First-principles data

We ran r2SCAN on Ca2ZnP2 (space group P21/c) and found that its 44 component of the elastic stiffness tensor in Voigt notation is 36.5 GPa, its 55 component of the elastic stiffness tensor in Voigt notation is 24.0 GPa, its 66 component of the elastic stiffness tensor in Voigt notation is 42.7 GPa, its 15 component of the elastic stiffness tensor in Voigt notation is 5.2 GPa, its 25 component of the elastic stiffness tensor in Voigt notation is 3.1 GPa and its 35 component of the elastic stiffness tensor in Voigt notation is -2.0 GPa.